Relaxed structures from a DFT study of Ti on W's site in free-standing monolayer WSe2 (2H) under 2% biaxial tension

They can include metastable forms and reference structures, such as a clean host or a free molecule. Learned potentials proposed many of the starting structures, and made any amorphous part.

A slab (Se72TiW35, charge +1, net moment 1 μB), relaxed in HSE06:
108
Lattice="20.1177 0 0 -10.0589 17.4225 0 0 0 19" pbc="T T F"
Se -1.684 4.885 7.844
Se 1.684 4.885 7.846
Se -6.67 13.521 7.844
Se 6.67 13.521 7.843
Se -4.986 16.438 7.846
Se 4.986 16.438 7.843
Se 3.351 1.934 7.874
Se 6.712 1.937 7.86
Se 10.058 1.938 7.857
Se 13.407 1.938 7.861
Se 16.767 1.932 7.876
Se 0 1.985 7.887
Se 5.034 4.844 7.86
Se 8.384 4.84 7.86
Se 11.734 4.84 7.861
Se 15.084 4.845 7.859
Se 6.708 7.742 7.857
Se 10.059 7.742 7.861
Se 13.41 7.743 7.857
Se -3.357 7.753 7.859
Se 0 7.758 7.861
Se 3.357 7.754 7.858
Se -5.023 10.639 7.859
Se -1.673 10.649 7.856
Se 1.674 10.648 7.856
Se 5.024 10.639 7.859
Se 8.382 10.641 7.861
Se 11.737 10.641 7.859
Se -3.34 13.543 7.861
Se 0 13.548 7.856
Se 3.342 13.544 7.863
Se 10.057 13.555 7.877
Se -8.34 16.428 7.887
Se 8.338 16.428 7.887
Se -1.665 16.453 7.858
Se 1.667 16.453 7.859
W 10.059 0.005 9.5
W 5.033 2.906 9.5
W 8.386 2.904 9.5
W 11.73 2.903 9.5
W 15.085 2.908 9.5
W -1.685 2.986 9.5
W 1.69 2.984 9.5
W -3.359 5.819 9.5
W -0.002 5.821 9.5
W 3.359 5.821 9.5
W 6.708 5.811 9.5
W 10.059 5.808 9.5
W 13.411 5.811 9.5
W -1.679 8.721 9.5
W 1.679 8.72 9.5
W 5.034 8.709 9.5
W 8.379 8.707 9.5
W 11.738 8.708 9.5
W 15.085 8.709 9.5
W -6.699 11.604 9.5
W -3.346 11.608 9.5
W 0.001 11.615 9.5
W 3.347 11.607 9.5
W 6.697 11.606 9.5
W 10.061 11.609 9.5
W -8.314 14.468 9.5
W -5.018 14.511 9.5
W -1.667 14.517 9.5
W 1.667 14.517 9.5
W 5.022 14.514 9.5
W 8.314 14.462 9.5
W -6.629 17.394 9.5
W -3.338 17.421 9.5
W 3.34 17.42 9.5
W 6.623 17.391 9.5
Ti 10.055 17.419 9.5
Se 3.351 1.934 11.125
Se 6.712 1.937 11.139
Se 10.058 1.938 11.143
Se 13.406 1.938 11.139
Se 16.767 1.932 11.124
Se -0.001 1.985 11.113
Se 5.034 4.844 11.139
Se 8.384 4.84 11.139
Se 11.734 4.84 11.139
Se 15.084 4.845 11.14
Se 6.708 7.742 11.143
Se 10.059 7.742 11.139
Se 13.41 7.742 11.142
Se -3.357 7.753 11.141
Se 0 7.758 11.138
Se 3.357 7.754 11.141
Se -5.023 10.639 11.141
Se -1.673 10.649 11.143
Se 1.674 10.648 11.143
Se 5.023 10.639 11.141
Se 8.382 10.641 11.139
Se 11.737 10.64 11.141
Se -3.34 13.543 11.138
Se 0 13.548 11.143
Se 3.342 13.544 11.137
Se 10.057 13.554 11.124
Se -8.34 16.429 11.113
Se 8.338 16.428 11.114
Se -1.665 16.453 11.141
Se 1.666 16.453 11.141
Se -1.684 4.885 11.155
Se 1.684 4.885 11.153
Se -6.67 13.521 11.156
Se 6.67 13.521 11.157
Se -4.986 16.438 11.154
Se 4.986 16.438 11.157

A slab (Se72TiW35, net moment 2 μB), relaxed in HSE06:
108
Lattice="20.1177 0 0 -10.0589 17.4225 0 0 0 19" pbc="T T F"
Se 1.68 4.882 7.846
Se -6.669 13.523 7.842
Se 6.671 13.526 7.845
Se -4.987 16.436 7.843
Se 3.344 1.931 7.881
Se 6.708 1.936 7.862
Se 10.06 1.937 7.86
Se 13.407 1.936 7.862
Se 16.756 1.941 7.851
Se 0.006 1.979 7.872
Se 5.031 4.842 7.86
Se 8.382 4.839 7.862
Se 11.733 4.841 7.859
Se 15.086 4.844 7.863
Se -1.684 4.854 7.864
Se -3.354 7.749 7.856
Se 6.706 7.743 7.859
Se 10.059 7.743 7.862
Se 13.411 7.742 7.86
Se -0.003 7.754 7.86
Se 3.354 7.751 7.861
Se -5.022 10.638 7.86
Se -1.673 10.646 7.859
Se 1.673 10.648 7.857
Se 5.023 10.642 7.861
Se 8.381 10.644 7.859
Se 11.736 10.645 7.862
Se -3.34 13.543 7.862
Se 0.002 13.548 7.858
Se 3.342 13.548 7.859
Se 10.059 13.561 7.881
Se -8.348 16.435 7.894
Se 8.348 16.429 7.872
Se -1.665 16.452 7.86
Se 1.671 16.452 7.855
Se 5.013 16.454 7.863
W 10.063 0 9.499
W 16.739 0.019 9.498
Ti 20.078 0.023 9.5
W 5.031 2.909 9.5
W 8.384 2.901 9.5
W 11.732 2.907 9.499
W 15.088 2.904 9.499
W 18.412 2.916 9.499
W 1.671 2.982 9.5
W -3.358 5.825 9.499
W 0.004 5.822 9.5
W 3.357 5.817 9.5
W 6.705 5.81 9.5
W 10.059 5.807 9.5
W 13.407 5.808 9.499
W -5.028 8.707 9.5
W -1.68 8.715 9.5
W 1.675 8.719 9.5
W 5.031 8.71 9.5
W 8.38 8.71 9.5
W 11.738 8.71 9.5
W -6.695 11.607 9.5
W -3.346 11.608 9.5
W 0.001 11.614 9.5
W 3.345 11.612 9.499
W 6.7 11.606 9.499
W 10.055 11.611 9.5
W -8.31 14.466 9.5
W -5.018 14.512 9.5
W -1.667 14.516 9.5
W 1.671 14.52 9.499
W 5.018 14.508 9.499
W 8.311 14.484 9.499
W -6.624 17.386 9.5
W -3.34 17.417 9.5
W 3.336 17.418 9.498
Se 3.343 1.931 11.119
Se 6.708 1.936 11.138
Se 10.06 1.937 11.139
Se 13.407 1.936 11.136
Se 16.755 1.941 11.146
Se 0.005 1.978 11.127
Se 5.031 4.843 11.14
Se 8.383 4.839 11.137
Se 11.733 4.84 11.14
Se 15.086 4.843 11.136
Se -1.685 4.854 11.135
Se -3.354 7.749 11.143
Se 6.706 7.743 11.141
Se 10.059 7.743 11.137
Se 13.411 7.741 11.139
Se -0.003 7.754 11.139
Se 3.354 7.752 11.139
Se -5.022 10.638 11.14
Se -1.673 10.646 11.141
Se 1.674 10.649 11.142
Se 5.023 10.642 11.138
Se 8.38 10.644 11.14
Se 11.736 10.645 11.137
Se -3.34 13.543 11.137
Se 0.002 13.548 11.14
Se 3.342 13.548 11.139
Se 10.058 13.561 11.118
Se -8.349 16.435 11.106
Se 8.348 16.428 11.126
Se -1.665 16.452 11.139
Se 1.671 16.452 11.143
Se 5.013 16.454 11.134
Se 1.68 4.882 11.154
Se -6.669 13.523 11.157
Se 6.67 13.526 11.153
Se -4.987 16.436 11.158

A slab (Se72TiW35), relaxed in HSE06:
108
Lattice="20.1177 0 0 -10.0589 17.4225 0 0 0 19" pbc="T T F"
Se 3.35 1.933 7.866
Se 6.709 1.937 7.862
Se 10.059 1.937 7.86
Se 13.41 1.936 7.863
Se 16.773 1.931 7.87
Se 0.001 1.997 7.899
Se 5.032 4.843 7.862
Se 8.384 4.84 7.86
Se 11.735 4.84 7.861
Se 15.087 4.841 7.863
Se -1.684 4.887 7.857
Se 1.686 4.884 7.858
Se 6.707 7.743 7.861
Se 10.059 7.742 7.86
Se 13.41 7.742 7.86
Se -3.356 7.756 7.858
Se 0 7.763 7.858
Se 3.356 7.756 7.857
Se -5.021 10.639 7.857
Se -1.674 10.649 7.858
Se 1.673 10.649 7.858
Se 5.02 10.638 7.857
Se 8.381 10.644 7.862
Se 11.736 10.644 7.863
Se -6.673 13.522 7.858
Se -3.338 13.542 7.858
Se -0.001 13.548 7.858
Se 3.335 13.54 7.858
Se 6.671 13.52 7.859
Se 10.06 13.555 7.867
Se -8.331 16.424 7.895
Se -4.988 16.441 7.858
Se 4.983 16.437 7.858
Se 8.329 16.423 7.9
Se -1.665 16.451 7.857
Se 1.664 16.451 7.858
W 10.058 0 9.5
W 5.025 2.902 9.499
W 8.385 2.906 9.499
W 11.734 2.904 9.5
W 15.094 2.9 9.5
W -1.686 2.969 9.5
W 1.691 2.962 9.499
W -3.362 5.829 9.5
W 0.001 5.837 9.5
W 3.363 5.83 9.499
W 6.708 5.808 9.499
W 10.059 5.808 9.5
W 13.411 5.808 9.5
W -5.03 8.712 9.5
W -1.677 8.72 9.5
W 1.678 8.72 9.5
W 5.028 8.712 9.5
W 8.383 8.709 9.499
W 11.735 8.709 9.5
W -6.692 11.597 9.5
W -3.347 11.61 9.5
W -0.001 11.615 9.5
W 3.346 11.609 9.5
W 6.691 11.595 9.5
W 10.058 11.62 9.5
W -8.341 14.476 9.5
W -5.006 14.506 9.5
W -1.669 14.516 9.5
W 1.668 14.515 9.5
W 5.003 14.503 9.5
W 8.338 14.477 9.5
Ti -10.05 17.418 9.5
W -6.648 17.408 9.499
W -3.331 17.42 9.499
W 3.33 17.42 9.5
W 6.644 17.397 9.501
Se 3.35 1.934 11.132
Se 6.709 1.937 11.136
Se 10.059 1.938 11.139
Se 13.409 1.937 11.138
Se 16.773 1.931 11.13
Se 0.001 1.997 11.101
Se 5.032 4.842 11.137
Se 8.384 4.84 11.139
Se 11.735 4.84 11.139
Se 15.087 4.841 11.137
Se -1.684 4.888 11.143
Se 1.687 4.884 11.141
Se 6.707 7.743 11.138
Se 10.059 7.742 11.139
Se 13.41 7.743 11.139
Se -3.356 7.756 11.142
Se 0 7.763 11.142
Se 3.356 7.756 11.142
Se -5.021 10.639 11.142
Se -1.674 10.649 11.141
Se 1.673 10.649 11.141
Se 5.02 10.638 11.143
Se 8.381 10.644 11.137
Se 11.736 10.644 11.136
Se -6.673 13.522 11.141
Se -3.338 13.542 11.141
Se -0.001 13.547 11.142
Se 3.335 13.54 11.142
Se 6.671 13.519 11.141
Se 10.059 13.555 11.133
Se -8.331 16.425 11.104
Se -4.988 16.441 11.141
Se 4.983 16.437 11.143
Se 8.329 16.423 11.1
Se -1.665 16.451 11.142
Se 1.663 16.451 11.142

A slab (Se72TiW35), relaxed in HSE06:
108
Lattice="20.1177 0 0 -10.0589 17.4225 0 0 0 19" pbc="T T F"
Se 1.681 4.885 7.847
Se -6.669 13.523 7.846
Se 6.669 13.525 7.849
Se -4.986 16.436 7.845
Se 3.344 1.933 7.879
Se 6.708 1.936 7.862
Se 10.06 1.937 7.861
Se 13.407 1.936 7.864
Se 16.756 1.941 7.855
Se 0.004 1.982 7.876
Se 5.032 4.843 7.86
Se 8.383 4.839 7.862
Se 11.734 4.84 7.86
Se 15.086 4.843 7.864
Se -1.685 4.857 7.864
Se -3.354 7.75 7.857
Se 6.706 7.743 7.86
Se 10.059 7.743 7.862
Se 13.411 7.742 7.861
Se -0.003 7.755 7.86
Se 3.354 7.752 7.861
Se -5.022 10.638 7.86
Se -1.673 10.647 7.859
Se 1.674 10.649 7.858
Se 5.022 10.641 7.861
Se 8.381 10.644 7.861
Se 11.736 10.645 7.863
Se -3.339 13.543 7.862
Se 0.002 13.548 7.859
Se 3.341 13.548 7.861
Se 10.057 13.56 7.88
Se -8.349 16.435 7.897
Se 8.343 16.428 7.878
Se -1.664 16.452 7.86
Se 1.67 16.453 7.857
Se 5.01 16.453 7.865
W 10.062 0 9.5
W 16.734 0.015 9.502
Ti 20.077 0.023 9.5
W 5.031 2.907 9.5
W 8.384 2.902 9.5
W 11.733 2.907 9.501
W 15.088 2.904 9.501
W 18.412 2.923 9.501
W 1.677 2.983 9.499
W -3.358 5.825 9.5
W 0.003 5.823 9.5
W 3.358 5.819 9.5
W 6.706 5.81 9.5
W 10.059 5.807 9.5
W 13.407 5.808 9.5
W -5.028 8.708 9.5
W -1.68 8.716 9.5
W 1.675 8.719 9.5
W 5.031 8.71 9.5
W 8.38 8.71 9.5
W 11.737 8.71 9.5
W -6.695 11.604 9.5
W -3.346 11.608 9.5
W 0.001 11.614 9.5
W 3.345 11.612 9.5
W 6.698 11.604 9.5
W 10.056 11.612 9.5
W -8.314 14.468 9.501
W -5.015 14.51 9.5
W -1.667 14.516 9.5
W 1.67 14.519 9.5
W 5.016 14.508 9.501
W 8.315 14.48 9.501
W -6.628 17.388 9.5
W -3.339 17.418 9.5
W 3.335 17.418 9.501
Se 3.344 1.933 11.12
Se 6.708 1.936 11.138
Se 10.06 1.937 11.14
Se 13.407 1.936 11.138
Se 16.757 1.941 11.147
Se 0.004 1.982 11.123
Se 5.032 4.843 11.139
Se 8.383 4.839 11.138
Se 11.734 4.841 11.141
Se 15.086 4.844 11.137
Se -1.685 4.858 11.137
Se 6.706 7.743 11.14
Se 10.059 7.743 11.138
Se 13.411 7.742 11.14
Se -3.354 7.75 11.144
Se -0.003 7.755 11.139
Se 3.354 7.752 11.139
Se -5.021 10.638 11.14
Se -1.673 10.647 11.141
Se 1.674 10.648 11.142
Se 5.022 10.641 11.139
Se 8.381 10.643 11.14
Se 11.736 10.645 11.138
Se -3.339 13.543 11.138
Se 0.001 13.548 11.141
Se 3.341 13.547 11.141
Se 10.057 13.56 11.122
Se -8.349 16.436 11.103
Se 8.345 16.428 11.124
Se -1.665 16.452 11.14
Se 1.669 16.452 11.144
Se 5.009 16.453 11.138
Se 1.681 4.884 11.152
Se -6.668 13.522 11.155
Se 6.67 13.525 11.153
Se -4.987 16.436 11.155

A slab (Se72TiW35, charge +2, net moment 2 μB), relaxed in HSE06:
108
Lattice="20.1177 0 0 -10.0589 17.4225 0 0 0 19" pbc="T T F"
Se -1.683 4.897 7.838
Se 1.689 4.885 7.844
Se -6.671 13.522 7.843
Se 6.672 13.517 7.844
Se -4.987 16.438 7.842
Se 4.976 16.431 7.838
Se 3.354 1.934 7.874
Se 6.714 1.938 7.86
Se 10.056 1.937 7.852
Se 13.407 1.941 7.859
Se 16.78 1.927 7.878
Se -0.004 1.988 7.894
Se 5.034 4.844 7.858
Se 8.384 4.842 7.858
Se 11.735 4.839 7.861
Se 15.081 4.841 7.859
Se 6.709 7.741 7.856
Se 10.057 7.74 7.858
Se 13.409 7.745 7.852
Se -3.357 7.753 7.86
Se 0 7.759 7.861
Se 3.358 7.755 7.856
Se -5.025 10.638 7.857
Se 1.674 10.648 7.855
Se 5.021 10.636 7.856
Se 8.38 10.641 7.858
Se 11.737 10.638 7.86
Se -1.674 10.652 7.852
Se -3.341 13.543 7.862
Se -0.003 13.546 7.852
Se 3.339 13.543 7.861
Se 10.06 13.551 7.873
Se -8.334 16.426 7.88
Se 8.334 16.43 7.893
Se -1.667 16.455 7.857
Se 1.666 16.453 7.86
W 10.058 0.007 9.5
W 13.403 0.004 9.5
W 5.036 2.907 9.5
W 8.39 2.906 9.5
W 11.726 2.897 9.5
W 15.096 2.899 9.5
W -1.687 3.012 9.5
W 1.685 2.985 9.5
W 0.003 5.817 9.5
W 3.36 5.824 9.5
W 6.706 5.81 9.5
W 10.059 5.807 9.5
W 13.413 5.818 9.5
W 16.757 5.812 9.5
W -1.679 8.728 9.5
W 1.68 8.72 9.5
W 5.035 8.708 9.5
W 8.38 8.71 9.5
W 11.737 8.703 9.5
W 15.081 8.708 9.5
W -6.698 11.607 9.5
W -3.348 11.604 9.5
W 0 11.615 9.5
W 3.347 11.608 9.5
W 6.695 11.599 9.5
W 10.059 11.607 9.5
W -8.32 14.461 9.5
W -5.021 14.514 9.5
W -1.665 14.519 9.5
W 1.661 14.512 9.5
W 5.022 14.512 9.5
W 8.317 14.47 9.5
Ti -10.028 17.404 9.501
W -6.625 17.396 9.5
W -3.342 17.419 9.5
W 6.607 17.376 9.5
Se 3.354 1.934 11.126
Se 6.715 1.938 11.14
Se 10.056 1.937 11.147
Se 13.407 1.941 11.14
Se 16.779 1.927 11.122
Se -0.004 1.989 11.107
Se 5.034 4.844 11.142
Se 8.384 4.842 11.141
Se 11.735 4.839 11.138
Se 15.081 4.841 11.14
Se 6.709 7.741 11.144
Se 10.057 7.74 11.141
Se 13.409 7.745 11.147
Se -3.357 7.753 11.139
Se 0 7.759 11.138
Se 3.358 7.755 11.144
Se -5.025 10.638 11.143
Se 1.674 10.648 11.145
Se 5.021 10.637 11.143
Se 8.38 10.641 11.142
Se 11.737 10.638 11.14
Se -1.674 10.652 11.147
Se -3.341 13.543 11.137
Se -0.003 13.546 11.147
Se 3.339 13.543 11.138
Se 10.06 13.55 11.127
Se -8.333 16.426 11.121
Se 8.333 16.43 11.107
Se -1.666 16.455 11.142
Se 1.666 16.453 11.139
Se -1.683 4.897 11.162
Se 1.689 4.886 11.156
Se -6.671 13.522 11.157
Se 6.672 13.517 11.156
Se -4.987 16.438 11.158
Se 4.976 16.431 11.162

A slab (Se72TiW35, charge -1, net moment 1 μB), relaxed in r2SCAN+rVV10:
108
Lattice="20.191 0 0 -10.0955 17.4859 0 0 0 19" pbc="T T F"
Se 3.362 1.939 7.863
Se 6.731 1.94 7.861
Se 10.096 1.941 7.859
Se 13.461 1.941 7.86
Se 16.835 1.937 7.868
Se 0.001 1.983 7.879
Se -1.687 4.889 7.854
Se 1.688 4.884 7.856
Se 5.047 4.858 7.861
Se 8.413 4.856 7.86
Se 11.779 4.856 7.86
Se 15.145 4.857 7.86
Se -3.366 7.78 7.857
Se 0.001 7.784 7.857
Se 3.366 7.78 7.856
Se 6.73 7.771 7.86
Se 10.096 7.77 7.86
Se 13.461 7.77 7.859
Se -5.04 10.68 7.856
Se -1.68 10.686 7.857
Se 1.68 10.686 7.857
Se 5.04 10.68 7.856
Se 8.411 10.685 7.86
Se 11.78 10.685 7.861
Se -6.708 13.581 7.855
Se -3.354 13.593 7.858
Se 0 13.596 7.857
Se 3.354 13.592 7.857
Se 6.709 13.58 7.856
Se 10.097 13.603 7.863
Se -8.377 16.493 7.874
Se -5.021 16.503 7.856
Se -1.675 16.509 7.856
Se 1.674 16.509 7.857
Se 5.017 16.5 7.853
Se 8.377 16.492 7.879
W 5.045 2.912 9.5
W 8.414 2.913 9.501
W 11.778 2.912 9.501
W 15.147 2.911 9.5
W -1.688 2.964 9.5
W 1.694 2.954 9.5
W -3.368 5.844 9.5
W 0 5.849 9.5
W 3.369 5.845 9.5
W 6.731 5.828 9.501
W 10.096 5.828 9.501
W 13.462 5.828 9.501
W -5.046 8.744 9.501
W -1.682 8.749 9.501
W 1.683 8.749 9.501
W 5.045 8.743 9.5
W 8.413 8.742 9.5
W 11.779 8.741 9.501
W -6.717 11.646 9.5
W 6.717 11.644 9.5
W -3.359 11.652 9.501
W 0 11.656 9.501
W 3.359 11.652 9.5
W 10.095 11.659 9.5
W -8.383 14.539 9.5
W 8.383 14.541 9.499
W -5.031 14.561 9.5
W -1.676 14.567 9.501
W 1.676 14.566 9.501
W 5.03 14.56 9.5
Ti -10.086 17.479 9.5
W -6.688 17.475 9.5
W -3.349 17.478 9.501
W -0.001 17.482 9.501
W 3.35 17.479 9.5
W 6.684 17.464 9.5
Se 3.362 1.939 11.137
Se 6.731 1.94 11.14
Se 10.096 1.941 11.142
Se 13.461 1.94 11.14
Se 16.835 1.936 11.132
Se 0 1.983 11.121
Se -1.686 4.889 11.147
Se 1.688 4.884 11.144
Se 5.047 4.858 11.14
Se 8.413 4.856 11.142
Se 11.779 4.856 11.141
Se 15.145 4.856 11.14
Se -3.366 7.78 11.144
Se 0.001 7.784 11.144
Se 3.366 7.78 11.145
Se 6.73 7.771 11.141
Se 10.096 7.771 11.142
Se 13.461 7.77 11.142
Se -5.04 10.68 11.145
Se -1.68 10.686 11.145
Se 1.68 10.686 11.144
Se 5.04 10.68 11.145
Se 8.411 10.685 11.14
Se 11.78 10.685 11.14
Se -6.709 13.582 11.145
Se -3.354 13.593 11.144
Se 0 13.596 11.145
Se 3.354 13.592 11.144
Se 6.709 13.58 11.144
Se 10.097 13.604 11.137
Se -8.377 16.493 11.125
Se -5.022 16.503 11.145
Se -1.675 16.509 11.145
Se 1.675 16.509 11.144
Se 5.018 16.5 11.146
Se 8.377 16.492 11.12

A slab (Se72TiW35, charge -1, net moment 1 μB), relaxed in HSE06:
108
Lattice="20.1177 0 0 -10.0589 17.4225 0 0 0 19" pbc="T T F"
Se -1.677 4.882 7.848
Se 4.992 16.434 7.848
Se 3.358 1.935 7.86
Se 6.708 1.934 7.865
Se 10.059 1.935 7.862
Se 13.413 1.934 7.862
Se 16.782 1.926 7.883
Se 0 1.97 7.885
Se 5.03 4.842 7.864
Se 8.383 4.84 7.862
Se 11.737 4.839 7.864
Se 15.091 4.839 7.862
Se 1.683 4.859 7.861
Se 6.706 7.743 7.863
Se 10.059 7.742 7.862
Se 13.413 7.744 7.862
Se -3.354 7.754 7.862
Se 0.003 7.756 7.861
Se 3.354 7.751 7.858
Se -5.025 10.646 7.859
Se 1.674 10.649 7.861
Se 5.023 10.642 7.858
Se 8.38 10.645 7.864
Se 11.738 10.646 7.864
Se -1.676 10.65 7.86
Se -6.696 13.541 7.861
Se -3.349 13.549 7.862
Se -0.002 13.548 7.86
Se 3.343 13.542 7.861
Se 6.693 13.535 7.861
Se 10.062 13.547 7.86
Se -8.355 16.439 7.86
Se 8.353 16.437 7.884
Se -5.016 16.451 7.86
Se -1.674 16.451 7.859
Se 1.667 16.45 7.862
W 3.383 0.007 9.5
W 1.701 2.93 9.5
W 5.03 2.904 9.5
W 8.385 2.905 9.5
W 11.736 2.9 9.5
W 15.09 2.903 9.5
W -1.669 2.982 9.5
W -3.354 5.82 9.5
W -0.001 5.826 9.5
W 3.356 5.825 9.5
W 6.708 5.808 9.5
W 10.059 5.807 9.5
W 13.415 5.808 9.5
W -5.03 8.715 9.5
W -1.675 8.72 9.5
W 1.679 8.718 9.5
W 5.026 8.713 9.5
W 8.383 8.709 9.5
W 11.736 8.708 9.5
W -6.695 11.608 9.5
W -3.35 11.613 9.5
W -0.002 11.616 9.5
W 3.349 11.609 9.5
W 6.692 11.604 9.5
W 10.059 11.615 9.5
W -5.022 14.515 9.5
W -1.673 14.517 9.5
W 1.67 14.513 9.5
W 5.013 14.51 9.5
W 8.372 14.484 9.5
W 11.744 14.489 9.5
Ti -10.013 17.396 9.5
W -3.342 17.416 9.5
W -0.004 17.421 9.5
W 3.341 17.417 9.5
W 6.642 17.377 9.5
Se 3.358 1.935 11.14
Se 6.708 1.934 11.136
Se 10.059 1.935 11.138
Se 13.413 1.934 11.138
Se 16.782 1.926 11.116
Se 0 1.97 11.115
Se 5.03 4.842 11.136
Se 8.383 4.84 11.138
Se 11.737 4.839 11.136
Se 15.091 4.839 11.138
Se 1.683 4.859 11.139
Se 6.706 7.743 11.137
Se 10.059 7.743 11.138
Se 13.413 7.744 11.138
Se -3.354 7.754 11.138
Se 0.003 7.756 11.139
Se 3.354 7.751 11.142
Se -5.025 10.646 11.141
Se 1.674 10.649 11.14
Se 5.023 10.642 11.142
Se 8.38 10.645 11.136
Se 11.738 10.646 11.135
Se -1.676 10.65 11.141
Se -6.697 13.541 11.139
Se -3.349 13.549 11.138
Se -0.002 13.548 11.14
Se 3.343 13.542 11.139
Se 6.693 13.535 11.139
Se 10.062 13.547 11.14
Se -8.356 16.439 11.139
Se 8.353 16.437 11.115
Se -5.016 16.451 11.139
Se -1.673 16.451 11.141
Se 1.667 16.45 11.138
Se -1.677 4.882 11.152
Se 4.992 16.434 11.152

A slab (Se72TiW35, charge -2), relaxed in r2SCAN+rVV10:
108
Lattice="20.191 0 0 -10.0955 17.4859 0 0 0 19" pbc="T T F"
Se 3.361 1.94 7.864
Se 6.729 1.939 7.862
Se 10.096 1.941 7.86
Se 13.463 1.939 7.861
Se 16.832 1.94 7.862
Se 0.001 1.962 7.863
Se -1.683 4.871 7.854
Se 1.683 4.871 7.855
Se 5.044 4.857 7.862
Se 8.411 4.856 7.861
Se 11.779 4.857 7.86
Se 15.148 4.858 7.861
Se -3.363 7.778 7.857
Se 0 7.778 7.858
Se 3.363 7.776 7.858
Se 6.728 7.773 7.861
Se 10.095 7.773 7.86
Se 13.462 7.773 7.86
Se -5.042 10.685 7.857
Se -1.68 10.687 7.857
Se 1.681 10.687 7.857
Se 5.042 10.684 7.856
Se 8.41 10.69 7.862
Se 11.781 10.69 7.862
Se -6.718 13.594 7.856
Se -3.36 13.598 7.859
Se 0 13.597 7.857
Se 3.36 13.597 7.858
Se 6.72 13.593 7.854
Se 10.097 13.606 7.862
Se -8.396 16.505 7.864
Se -5.036 16.509 7.855
Se -1.679 16.51 7.857
Se 1.678 16.51 7.856
Se 5.036 16.508 7.854
Se 8.397 16.505 7.864
Ti 0 0.001 9.5
W -1.693 2.943 9.499
W 1.694 2.942 9.501
W 5.046 2.912 9.501
W 8.414 2.912 9.5
W 11.779 2.913 9.499
W 15.147 2.913 9.499
W -3.361 5.842 9.499
W 0 5.84 9.5
W 3.361 5.841 9.501
W 6.728 5.829 9.501
W 10.096 5.829 9.5
W 13.462 5.83 9.499
W -5.043 8.746 9.5
W -1.682 8.749 9.5
W 1.682 8.749 9.5
W 5.043 8.746 9.5
W 8.412 8.744 9.5
W 11.779 8.744 9.5
W -6.717 11.655 9.5
W -3.36 11.655 9.5
W 0 11.657 9.499
W 3.36 11.655 9.499
W 6.716 11.655 9.499
W 10.095 11.662 9.5
W -8.394 14.548 9.501
W 8.396 14.546 9.499
W -5.038 14.567 9.501
W -1.677 14.568 9.5
W 1.678 14.568 9.499
W 5.038 14.567 9.499
W -6.699 17.481 9.501
W -3.356 17.476 9.501
W 0 17.481 9.499
W 3.356 17.476 9.499
W 6.699 17.481 9.499
Se 3.361 1.94 11.138
Se 6.73 1.939 11.139
Se 10.097 1.941 11.14
Se 13.463 1.939 11.137
Se 16.831 1.941 11.136
Se 0 1.962 11.137
Se -1.683 4.871 11.145
Se 1.682 4.871 11.146
Se 5.044 4.857 11.139
Se 8.412 4.857 11.14
Se 11.78 4.857 11.139
Se 15.147 4.858 11.138
Se -3.363 7.777 11.142
Se 0 7.778 11.141
Se 3.363 7.777 11.143
Se 6.728 7.773 11.14
Se 10.095 7.773 11.14
Se 13.463 7.773 11.139
Se -5.041 10.685 11.143
Se -1.68 10.688 11.142
Se 1.681 10.687 11.142
Se 5.042 10.685 11.143
Se 8.41 10.69 11.138
Se 11.78 10.69 11.138
Se -6.718 13.593 11.146
Se -3.359 13.597 11.141
Se 0.001 13.597 11.142
Se 3.36 13.597 11.14
Se 6.72 13.594 11.144
Se 10.096 13.606 11.138
Se -8.397 16.506 11.137
Se -5.036 16.509 11.146
Se -1.678 16.51 11.143
Se 1.678 16.51 11.142
Se 5.035 16.508 11.145
Se 8.397 16.505 11.134
